crystal  symmetry  system  method  remark  result
a-SiO2 slab carrying 1.4 free OH per nm² of surface  -  etch step (*O)3SiF + H2O(g) → (*O)2SiF(OH) + *OH (H2O breaking the Si-O back bond), central Si with r(Si–F) = 1.58 Å and r(Si–O) = 1.63, 1.63, 1.65 Å before reaction, scissile bond 1.65 Å, A_cell = 1.45 nm²  r²SCAN+rVV10  one patch of a glass that a learned potential made; one site of one small amorphous model; the surface is metastable, as it has a lower form; charges from the smooth valence density  QTAIM charge of the reacting Si atom in the transition state 3.25 e; QTAIM charge of the reacting H atom in the transition state 0.70 e
gaseous Sc(NH2)(OEt)2  -  name: amidodiethoxoscandium  binary-encounter-Bethe (BEB) theory on Hartree-Fock orbitals with an ωB97M-V threshold  not checked against measurements  total electron impact ionisation cross-section at 70 eV 19.6 Å²; total electron impact ionisation cross-section at 100 eV 19.4 Å²; total electron impact ionisation cross-section at 200 eV 15.9 Å²; total electron impact ionisation cross-section at 500 eV 9.54 Å²; total electron impact ionisation cross-section at 1000 eV 5.84 Å²
SiCH3* → CH3* + Si* on the Ni-terminated (100) surface of δ-Ni2Si (b < a < c setting) with 2.9 PF3/nm² preadsorbed  -  lateral cell area: 1.05 nm²  harmonic transition-state theory on optB88-vdW//rev-vdW-DF2  the same calculation in rev-vdW-DF2 missed its lab check on clean surfaces' barriers  log10 of the forward rate constant in s⁻¹ at 200 °C 0.9; log10 of the forward rate constant in s⁻¹ at 300 °C 3.1; log10 of the forward rate constant in s⁻¹ at 400 °C 4.6; log10 kb (s⁻¹ per site, unit coverages) at 300 °C 6.8
the reaction Rh(acac)(cod)(g) → Rh(s) + Hacac(g) + 4 C2H2(g) + 3/2 H2(g)  -  Hacac: acetylacetone (enol), acac: acetylacetonate, cod: 1,5-cyclooctadiene  r²SCAN+rVV10//rev-vdW-DF2  this method missed its lab check, putting depositions too far uphill  ZPE-uncorrected reaction energy (electronic energies only) 10.51 eV; ΔG at 200 °C with each gas at 1 bar 5.35 eV; ΔG at 300 °C with each gas at 1 bar 4.43 eV; ΔG at 400 °C with each gas at 1 bar 3.51 eV
AlI adsorbed on Al-terminated NiAl(100)  -  -  detailed balance with unit sticking on optB88-vdW//rev-vdW-DF2  the same calculation in rev-vdW-DF2 missed its lab check on binding energies  log10 k_des (s⁻¹) at 200 °C -12.2; log10 k_des (s⁻¹) at 300 °C -7.3; log10 k_des (s⁻¹) at 400 °C -3.8
α-PbO2-structured TiO2 with 2 Ti replaced by Al and 2 O replaced by Cl in a cell of 8 formula units  -  most stable configuration found, fully relaxed cell, P1 symmetry  r²SCAN+rVV10  not checked against measurements; the α-PbO2-type cell is partly reconstructed; the α-PbO2-type cell's phonons weren't tested  smallest of the lattice parameters a, b and c 4.847 Å; length of the second-longest cell vector 4.864 Å; largest lattice constant 6.356 Å; volume per formula unit 36.69 Å³; maximum atomic displacement from ideal positions 1.48 Å
amorphous gallium-zinc oxide (5:1 Ga:Zn)  -  mean spectrum of 8 random O atoms, pristine structure from quench run 2, 1 eV line broadening, absolute energy scale set by the measured peak of ZnO  r²SCAN with a full core hole  not checked against measurements; a learned potential made the glass  O K-edge peak absorption cross section (single peak) 1.11 Mb
PdAl  P2_13  C_i-v_Al associate  RPBE  not checked against measurements  ΔEf relative to the most stable C site (Pd-rich limit set by E_f = 0 for a native defect) 0.24 eV; ΔEf relative to the most stable C site (Al-rich limit set by E_f = 0 for a native defect) 1.69 eV; formation energy relative to the most stable C site, at the midpoint of the chemical potential range 0.97 eV
cleavage of adsorbed CHNH into adsorbed HCN and H on RuAl(110)  -  -  non-spin-polarized r²SCAN+rVV10//rev-vdW-DF2 in VASP  the same calculation in rev-vdW-DF2 missed its lab check; these minima needn't be the lowest  forward activation energy from the local minimum immediately preceding the transition state 1.243 eV; reverse activation barrier from the local minimum immediately after the transition state 1.563 eV
amorphous gallium-zinc oxide (1:2 Ga:Zn)  -  O atom (bonded to 1 Ga and 3 Zn at 1.88 to 2.17 Å), defect-free, melt-quenched sample 3  LAK on r²SCAN geometries  such values missed their lab check; a learned potential made the glass  ¹⁷O QCC (C_Q) 4.52 MHz
bare monoclinic HfO2(-111)  -  Ti atom (in C9H21O3Ti; bonded to 3 O, and to 2 O of the surface) of the adsorbed product of the step Ti(OiPr)4 → Ti(OiPr)3* + OiPr*, coverage 0.76 per nm²  r²SCAN on r²SCAN+rVV10 geometries  the product may have lower forms; less sure, as electrons probably drifted into a level that the hole pulls down  atoms-in-molecules (AIM) charge on Ti with the core vacancy present and its charge counted 2.02 e; adsorbate Bader electron gain in the core-hole state (overstates charge transfer) 0.50
AlN(10-10), with one NH2 on each top Al and one H on each top N  -  recoil ejection of Al(NH2) from the surface, kick along the outward normal to the group Al(NH2) as a whole, which has 3 Al-N bonds to the surface and whose Al lies 2.49 Å below the highest atom, 0.93 nm² cell at 0 K  r2SCAN  not checked against measurements  energy required to fully detach neutral Al(NH2) without re-optimisation of either fragment 9.64 eV